formula; space group; theory; result; experiment
GaInPd; F-43m, cubic; r²SCAN; "density 8.20 g/cm³; energy above competing phases 59 meV/atom; cohesive energy 3.53 eV/atom; states at Fermi level 0.37 per eV per atom"; -
Ta7Zr9N24; R-3, rhombohedral; r²SCAN; "density 8.11 g/cm³; cohesive energy 7.09 eV/atom; states at Fermi level 0.27 per eV per atom"; -
Nb4S9; R3m; r2SCAN+D4; "density 3.68 g/cm³; energy above competing phases 108 meV/atom; states at Fermi level 0.60 per eV per atom"; -
Ba4P2S; I-42d; r2SCAN+rVV10; "density 4.71 g/cm³; energy above competing phases -34 meV/atom; cohesive energy 4.36 eV/atom"; -
GaPd4Ni2Si5; Pmc21, orthorhombic; r²SCAN; "density 7.45 g/cm³; cohesive energy 4.83 eV/atom; states at Fermi level 0.248 per eV per atom"; -
HgIn2SnP4; I-4; GGA-PBEsol; "density 5.54 g/cm³; energy above competing phases 36 meV/atom; states at Fermi level 0.00 per eV per atom"; -
MoNbTe3I; C2/m, monoclinic; r2SCAN+rVV10; "density 7.06 g/cm³; energy above competing phases 17 meV/atom; cohesive energy 4.08 eV/atom; states at Fermi level 0.22 per eV per atom"; -
InZrB; R-3m, rhombohedral; r²SCAN; "density 7.26 g/cm³; energy above competing phases 89 meV/atom; cohesive energy 5.39 eV/atom; states at Fermi level 0.25 per eV per atom"; -
La2Pb5S8; C2/m, monoclinic; r2SCAN+rVV10; "density 6.31 g/cm³; energy above competing phases 87 meV/atom; cohesive energy 4.44 eV/atom"; -
BiPbYLa; Cmcm, orthorhombic; r²SCAN; "density 8.09 g/cm³; energy above competing phases 93 meV/atom; cohesive energy 4.20 eV/atom; states at Fermi level 0.47 per eV per atom"; -
ZnNiCe; P-62m, hexagonal; r²SCAN; "density 8.12 g/cm³; energy above competing phases 27 meV/atom; cohesive energy 3.73 eV/atom; states at Fermi level 1.06 per eV per atom"; -
TlSbO3; P-31c, trigonal; r²SCAN; "density 6.79 g/cm³; energy above competing phases -102 meV/atom; cohesive energy 4.00 eV/atom"; -
ScBiLu2S6; C2/m, monoclinic; r2SCAN+rVV10; "density 5.50 g/cm³; cohesive energy 5.17 eV/atom"; -
LiMgTiSbO6; R3; r²SCAN; "density 4.60 g/cm³; cohesive energy 5.27 eV/atom"; -
V2ThSi2N; P4/mmm, tetragonal; r²SCAN; "density 7.52 g/cm³; energy above competing phases 12 meV/atom; cohesive energy 5.87 eV/atom; states at Fermi level 0.48 per eV per atom"; -
ScNi4Sn; F-43m; r²SCAN; "density 8.28 g/cm³; energy above competing phases -19 meV/atom; cohesive energy 4.70 eV/atom; states at Fermi level 0.72 per eV per atom"; -
Rh5KP3; P4/nmm, tetragonal; r²SCAN; "density 6.55 g/cm³; energy above competing phases 13 meV/atom; cohesive energy 5.04 eV/atom; states at Fermi level 0.40 per eV per atom"; -
Hf4Sc8Cs3O8N8; R-3m, rhombohedral; r2SCAN+rVV10; "density 6.59 g/cm³; cohesive energy 6.67 eV/atom; states at Fermi level 0.12 per eV per atom"; -
Zr4U3P8; R-3m, rhombohedral; r²SCAN; "density 6.90 g/cm³; energy above competing phases 56 meV/atom; cohesive energy 5.77 eV/atom; states at Fermi level 0.55 per eV per atom"; -
YThBeAl2Si3; P3m1; r²SCAN; "density 4.97 g/cm³; energy above competing phases 42 meV/atom; cohesive energy 4.87 eV/atom; states at Fermi level 0.29 per eV per atom"; -
Cd3Nb2Ta7P6S6; P-62m, hexagonal; GGA-PBEsol; "density 8.47 g/cm³; energy above competing phases 24 meV/atom; states at Fermi level 0.29 per eV per atom"; -
tetrarooseveltite (bismuth arsenate); -; r2SCAN+rVV10; "density 7.68 g/cm³; energy above competing phases -147 meV/atom; cohesive energy 4.33 eV/atom"; density 7.64 g/cm³ (tetrarooseveltite, scheelite type, from X-ray cell)
orthorhombic cobalt ditelluride; Pnnm, orthorhombic; r²SCAN; "density 7.77 g/cm³; cohesive energy 3.26 eV/atom; states at Fermi level 0.254 per eV per atom"; density 8 g/cm³ (marcasite, from X-ray cell), cohesive energy 3.1 eV per atom (marcasite, atomization enthalpy at 298 K, emf cell)
V5Ag8Na2Rb3Cs2O20; C2, monoclinic; r2SCAN+rVV10; "density 5.27 g/cm³; energy above competing phases 26 meV/atom; cohesive energy 4.62 eV/atom"; -